Calculated properties

Within DFT-r2SCAN, the recoil ejection of F from the surface of pristine Mo(100) after an uptake of 15.2 F atoms nm⁻² (outermost surface F, 2-fold coordinated to Mo, kicked straight out along the normal, lateral cell area 0.79 nm², 0 K) (remark: this method missed its lab check on differences between elements' cohesive energies) is found to have an unrelaxed removal energy of neutral F (all atoms fixed) of 4.69 eV.
Mn substituting for Al in alpha-aluminum(III) oxide in R-3c (total spin moment of 4 μB in the 0 charge state and 5 μB in the -1 charge state) was studied in DFT-HSE06, where its total mass-weighted distortion ΔQ (0/-1) equals 2.00 amu^½ Å and its largest single-atom relaxation between charge states 0 and -1 equals 0.17 Å.
An ordered monolayer of the silanetriol C6H3F5O3Si (O-H* + R-Si(OH)3 → O-Si(OH)2R* + H2O, R = pentafluorophenyl) on OH/NH-terminated β-Si₃N₄(0001) (6.0 and 6.0 nm⁻², respectively) (coverage 4 molecules nm⁻², 2 per surface cell) was studied in r2SCAN+rVV10 on rev-vdW-DF2 geometries (remark: this kind of calculation missed its lab check; such changes were mostly too negative; the silanes aren't cross-linked), where its change in work function after coating, taken as the vacuum-level step with band bending neglected equals -0.48 eV.
Within r2SCAN+rVV10, the reaction Ti(OiPr)4 → Ti(OiPr)3* + OiPr* (dissociative adsorption) on bare wurtzite ZnO(10-10) (1.34 nm² cell) (remark: this method missed its lab check on barriers; a lower path may exist; crowded by its periodic images) is found to have a barrier height referenced to the adsorbed state of 0.90 eV, a TS energy vs. separated reactants of -2.85 eV and a reverse activation energy of 0.04 eV.
Within DFT-HSE06, Pd substituting for Al in 2H-aluminium nitride (charge +2, spin 1/2, about Cs symmetry, nucleus: Al with 4 N at 1.86 to 1.90 Å, 3.21 Å from the atom with the most spin, mean of 2 alike) (remark: the isotropic part lacks core polarization) is found to have a ²⁷Al isotropic hyperfine coupling constant of -4.40 MHz and a ²⁷Al dipolar hyperfine coupling b (A_∥ = a_iso + 2b) of 1.62 MHz.
Within RPBE, three-coordinated Ge defect (2 × Ge, 1 × O neighbors) near the interface of Ge(001) with Al₂O₃ (0.3 Å into the Ge from interface 2, the lower (001) face of Ge against Al2O3, total charge 0, reaction: Ge-H + H2O → Ge-OH + H2) (remark: one path at one site in one model; not checked against measurements) is found to have an initial-state energy E_IS referenced to the isolated neutral passivated dangling bond and H₂O(g) of 0.99 eV, a transition-state energy relative to the isolated neutral passivated site and gas-phase H₂O of 2.62 eV and an E_final − [E(isolated neutral passivated site) + E(H₂O, gas)] of 1.97 eV.
Within ωB97M-V/SMD//B3LYP-D4, the first transition state in the aqueous cleavage of the Si-N bond of SiH(OH)2-NHSiH3 (a cluster model of silicon nitride) by water (helped by NH3) (3 further explicit waters, etchant at 1 mol/L, associative path; at this point: Si-O forms and H transfer) is found to have a Si–N(leaving group) Wiberg bond index of 0.72, an intrinsic atomic orbital partial charge on the central silicon atom of 1.58 e, an IAO-derived partial atomic charge on the N being displaced of -1.17 e and a Wiberg bond index of the forming Si–O bond of 0.42.
the second transition state for W–O bond breaking in WO₃ wet etching by aqueous F⁻ (cluster model WO₂(OH)-OWO₂OH) (2 further explicit waters, etchant at 1 mol/L, a path on which the metal first binds the new group; at this point: W-O breaks and H transfer) was studied in ωB97M-V/SMD//B3LYP-D4, where its W–O(leaving group) Wiberg bond index equals 0.15, its intrinsic atomic orbital partial charge on the central tungsten atom equals 2.10 e and its IAO-derived partial atomic charge on the O being displaced equals -0.79 e.
the reactant complex of the gas-phase abstraction Cu(P(CH3)3)(acac) + CH3 → Cu(CH3C(O)CHC(CH2)O)(P(CH3)3) + CH4 (doublet; acac: acetylacetonate) was studied in ωB97M-V//ωB97X-D3(BJ) (remark: not checked against measurements), where its enthalpy relative to the separated reactants at 298 K equals -61.4 kJ/mol.
Within rev-vdW-DF2, H₂O on CH₂CHCH₂-precovered Rh(111) (3.0 CH₂CHCH₂/nm²) (supercell area of 1.01 nm²) is found to have a d_max(O-H) within the adsorbate of 0.99 Å.
Cr on Cd's site in zinc-blende CdTe in F-43m (net spin 3 μB at charge +1 and 4 μB at charge 0) was studied in DD-r2SCAN (remark: from an extrapolated curve; such values missed their lab check), where its energy released on relaxing charge state +1 from the equilibrium geometry of charge state 0 to its own equals 0.20 eV and its Huang–Rhys factor in charge state +1, starting from the geometry of charge state 0 equals 22.
Within rev-vdW-DF2, COOH adsorbed at Ir(111) with 2.5 nm⁻² of pre-adsorbed Me-amd (1.61 nm² cell, Me-amd: N,N'-dimethylacetamidinate) is found to have a minimum adsorbate–surface C–Ir distance of 2.04 Å, a d_max(O-C) within the adsorbate of 1.37 Å and an internal O-H bond length of the adsorbate of 0.99 Å.
The reaction O-H* + InMe2(dmp) → O-InMe(dmp)* + CH4 (first ligand exchange; dmp = 3-dimethylaminopropyl) on hydroxylated bixbyite In₂O₃(111) surface with a bridging OH density of 3.4 nm⁻² (1.78 nm² supercell) was studied in RPBE//r2SCAN+rVV10 (remark: r2SCAN+rVV10 missed its lab check on barriers; a higher saddle may lie on the way), where its barrier height referenced to the adsorbed state equals 0.64 eV, its TS energy vs. separated reactants equals 0.84 eV, its energy barrier of the reverse surface reaction, from adsorbed products equals 1.24 eV and its E_a,overall incl. desorption (largest energy increase from any state to a later one) equals 0.84 eV.
Within DFT-r2SCAN, a Zn atom (bonded to 5 O; 3.74 Å from the defect) at an O vacancy (charge 0; the missing O was bonded to 4 In; nearest metals In at 2.0 Å, In at 2.1 Å, In at 2.2 Å, In at 2.6 Å and Ga at 3.5 Å) in amorphous In-Ga-Zn oxide (In:Ga:Zn = 3:1:2) (remark: such values missed their lab check; a learned potential made the glass; includes a lasting rearrangement of the glass) is found to have a zinc-67 quadrupolar coupling C_Q of 17.4 MHz and a quadrupole asymmetry parameter η of 0.76.
An ordered monolayer of the alkene C8H8 (Ge-H* + R-CH=CH2 → Ge-CH2CH2R*, R = phenyl) on Ge(111) with a full monolayer of atomic H in atop positions (coverage 4.81 molecules nm⁻², 2 per surface cell) was studied in r2SCAN+rVV10 on rev-vdW-DF2 geometries (remark: not checked against measurements), where its SAM formation energy per molecule vs the unfunctionalized surface and gas-phase precursor (negative if exothermic) equals -1.55 eV.
Within LAK on r2SCAN geometries, an O atom (bonded to 1 In, 1 Ga and 2 Zn; 2.78 Å from the defect) at interstitial H (charge -1; as H on metal; nearest metals Zn at 1.6 Å, In at 1.9 Å, Ga at 2.8 Å, In at 2.9 Å and Ga at 3.0 Å) in amorphous In-Ga-Zn-O (In:Ga:Zn = 4:1:1) (remark: such values missed their lab check; a learned potential made the glass; usually not the lowest form at this charge; includes a lasting rearrangement of the glass) is found to have a ¹⁷O C_Q of 2.42 MHz.
(100) cleavage through a layer of substitutional Be on Cu sites in copper in Fm-3m (Be coverage 3.92 atoms nm⁻² or 1 per 4 primitive 1×1 cells, no net cell charge, cleavage through a 1.79 Å interlayer gap) was studied in DFT-r2SCAN (remark: this method missed its lab check), where its change in relaxed ideal work of fracture per Be atom (energy at the new surface minus that in the bulk, negative if embrittling) equals 0.06 eV and its relative change in relaxed work of separation with respect to the pure crystal equals 1.1 %.
Within DFT-HSE06, Nb3B4 in Immm (remark: not checked against measurements) is found to have a Sharvin conductance per unit area through the (111) plane of 0.719 ×10¹⁵ S/m² and a mean ballistic G/A, averaged over all planes of 0.702 ×10¹⁵ S/m².
Within HSE06-D3(BJ)//r2SCAN+rVV10, the ligand transfer F* + SnCl4 → Cl* + SnFCl3, which hands Cl to a top Al atom (originally bonded to 6 F) on α-AlF3(01-12) at its sixfold site (1.92 nm² cell) (remark: r2SCAN+rVV10 missed its lab check on barriers; a higher saddle may lie on the way; a lower path may exist; the saddle may be that of another motion) is found to have an E(TS) − E(adsorbed state) of 1.24 eV, an E_TS relative to the separated reactants of -0.05 eV, a transition-state energy relative to the adsorbed products of 1.18 eV and an E_a,overall (largest rise from any state to a later one, incl. desorption) of 1.97 eV.
A H–Ca defect pair (Hᵢ–Ca_Zr) in monoclinic zirconium(IV) oxide (lowest-energy structure taken separately for each charge) was studied in DD-r2SCAN (remark: the pair may not be bound; not checked against measurements), where its lowest principal value of the elastic dipole tensor for q = -3, E_F = E_VBM (positive = expansive) equals 8.8 eV, its median eigenvalue of P_ij for q = -3 and E_F = E_v (positive = lattice expansion) equals 12.9 eV and its largest principal elastic dipole component, q = -3, Fermi level referenced to and set at the VBM (positive sign for lattice dilation) equals 24.3 eV.
Within DFT-r2SCAN, an O atom (bonded to 2 In and 1 Ga; 3.43 Å from the defect) at interstitial H (charge -1; as H on metal; nearest metals In at 1.8 Å, In at 2.0 Å, Ga at 3.2 Å, Zn at 3.3 Å and Ga at 3.5 Å) in amorphous In-Ga-Zn-O (In:Ga:Zn = 3:1:1) (remark: not checked against measurements; a learned potential made the glass; usually not the lowest form at this charge; without the cell's charged background, about 0.2 eV higher per unit of positive charge; with the core hole its sign may differ) is found to have an initial-state contribution to the O 1s binding energy shift from the average over O atoms in the defect-free film of -0.11 eV and an initial-state contribution to the O 1s binding energy shift, referenced to the same atom with no defect present of -0.01 eV.
Within r2SCAN on r2SCAN+rVV10 geometries, 2H-phase MoSe₂ (P63/mmc) with 1% P-for-Se substitution (dopant concentration 3.2×10²⁰ cm⁻³) (layered bulk crystal, periodic neutral dopants, pristine r2SCAN+rVV10 cell, no SOC) (remark: the same calculation in HSE06 missed its lab check) is found to have an optical hole mass with E_F shifted rigidly in the undoped host bands to give the same hole count of 0.960 m0 and an unscreened plasma energy of the undoped host in the rigid-band approximation at the same hole concentration of 0.681 eV.
the aqueous equilibrium [Ru(NO3)(H2O)5]⁺ + NO3⁻ ⇌ [Ru(NO3)2(H2O)4] + H2O (ligand, in any protonation state: nitrate) was studied in DLPNO-CCSD(T)/CBS//B3LYP-D4 plus ωB97M-V/SMD solvation with no outer waters (remark: the same calculation in ωB97M-V/SMD missed its lab check; the method's mean absolute error on like measurements is 9.5 log units), where its log10 of the complex formation constant at 25 °C equals 2.3.
A Zn atom (with a share of the trapped electrons; neighbours O at 1.98, 2.01 and 2.10 Å; nearest metal Ga at 2.50 Å; 1.64 Å from the defect) at an O vacancy with one H 2.2 Å away (charge -1; as H on metal; the missing O was bonded to 1 Ga and 2 Zn; the metals nearest to the vacant site are Zn at 1.6 Å, Ga at 1.7 Å, Zn at 1.7 Å, Zn at 2.7 Å and Zn at 3.3 Å) in amorphous InGaZnO4 was studied in LAK on r2SCAN geometries (remark: such values missed their lab check; a learned potential made the glass; it may ionize in a larger cell; metals trap two of the electrons, and in HSE06 such forms are almost never as stable as charge +1), where its zinc-67 quadrupolar coupling C_Q equals 11.0 MHz and its quadrupole asymmetry parameter η equals 0.60.
Within r2SCAN+rVV10, orthorhombic antipolar ZrO₂ (space group No. 61, Pbca) containing strontium on 6.25% of its cation sites and charge-balancing oxygen vacancies on 3.12% of its O sites (epitaxially strained to the (001) plane of the polar phase at 0% biaxial strain, in its own lowest-energy orientation, single Zr₃₀Sr₂O₆₂ SQS) (remark: not checked against measurements) is found to have a ΔE vs. polar Pca21 film of -23.0 meV per formula unit.
Within HSE06-D3(BJ)//r2SCAN+rVV10, the etch step F2(g) → F (on a further Ge) + F (on a further Si), with the surface's Ge-Si parted (the first reaction of F2 near the Si-Ge back bond of (*Ge)SiF3; once the site has reacted with 2 F2) on Si₀.₅Ge₀.₅(100)-(2×1) slab with every dimer atom bonded to a single F (near the site: one Ge atom starts bonded to Si at 2.36, Ge at 2.43, Ge at 2.44, Ge at 2.45 Å, 1.22 nm² cell) (remark: r2SCAN+rVV10 missed its lab check on barriers; another bond may react more easily; one random arrangement of the alloy; the saddle may be that of another motion) is found to have an E(TS) − E(adsorbed state) of 0.11 eV, an E_TS relative to the separated reactants of 0.06 eV, a reverse activation energy of 7.42 eV and an overall barrier height, max(E_j − E_i) for state j after state i of 0.11 eV.
Within LAK on r2SCAN geometries, an O atom (bonded to 3 Ga; 2.88 Å from the defect) at an O vacancy holding one H (charge +1; as H on metal; the missing O was bonded to 3 Ga; nearest metals Ga at 1.7 Å, Ga at 1.9 Å, Ga at 2.4 Å, Ga at 3.6 Å and Ga at 3.8 Å) in amorphous In-Ga-Zn-O (In:Ga:Zn = 1:4:1) (remark: such values missed their lab check; a learned potential made the glass) is found to have a ¹⁷O C_Q of 4.68 MHz.
Y diffusion via vacancies in ruthenium monoaluminide in Pm-3m (substituting for Al, as a complex with a vacant Al site) was studied in RPBE on r2SCAN geometries (remark: not checked against measurements; a structure wasn't relaxed in its final electronic state; the vacancy wasn't relaxed in its final electronic state; in the lowest pair an atom of Ru has filled the Al vacancy and left its own site empty), where its solute–vacancy binding enthalpy at 0 K (positive when the pair is bound) equals 0.55 eV.
solid Sn3(Me)6S3 (molecular solid crystallizing in P21/c, primitive cell containing 8 formula units) was studied in rev-vdW-DF2 (remark: this method missed its lab check on differences between like compounds; melting and decomposition are ignored; this method overstates metal-organics' vapor pressures, on average over tenfold; this functional's sublimation energies depend on the pseudopotentials), where its base-10 logarithm of the vapor pressure in Pa at 25 °C equals -2.6, its base-10 logarithm of the vapor pressure in Pa at 75 °C equals 0.2, its base-10 logarithm of the vapor pressure in Pa at 125 °C equals 2.3, its base-10 logarithm of the vapor pressure in Pa at 175 °C equals 3.9 and its sublimation temperature at 1 Torr vapor pressure equals 393 K.
H₃O⁺-mediated Nb–O bond hydrolysis in NbO(OH)₂–ONbO(OH)₂ (Nb₂O₅ cluster model) in aqueous solution (hydrolysis reaction, 3 additional explicit waters, etchant concentration 1 mol/L) was studied in LC-ωPBE-D3(BJ)/SMD//B3LYP-D4 (remark: this method missed its lab check; the change with temperature is unreliable; the metal has fewer neighbors than in many solids, so may react far more easily than its film; the metal may hold too few waters; ωB97M-V's barriers on metals are below measured ones; forms with a further bridge, which can be much lower, were left out), where its log10(k_Eyring/s⁻¹) per bond at 80 °C with 1 mol/L etchant equals 8.8 and its log10(k_Eyring/s⁻¹) per bond at 160 °C with 1 mol/L etchant equals 8.6.
gaseous Te(tBu)Cl (name: (tert-butyl)chlorotellurium) was studied in binary-encounter-Bethe (BEB) theory on Hartree-Fock orbitals with an ωB97M-V threshold (remark: not checked against measurements), where its total electron-impact ionization cross section at 10 eV equals 0.659 Å², its total electron-impact ionization cross section at 12 eV equals 1.52 Å², its total electron-impact ionization cross section at 15 eV equals 3.45 Å², its total electron-impact ionization cross section at 20 eV equals 7.65 Å², its total electron-impact ionization cross section at 30 eV equals 13.5 Å² and its total electron-impact ionization cross section at 50 eV equals 17.9 Å².
Within r2SCAN+rVV10, the band of the Si-B stretch of BH3 bonded to Si (one mode per cell) at the reacting site after the step B2H6(g) → BH3* + BH3(g) (at an adatom and the nearest rest atom (bare Si and bare Si)) on clean Si(111)-2 × 2 bearing adatoms (1.5 nm² surface cell) (remark: the product may have lower forms) is found to have a wave number (harmonic) of 542 cm-1 and a harmonic wavenumber ν̃ of the deuterated analogue (D instead of H) of 509 cm-1.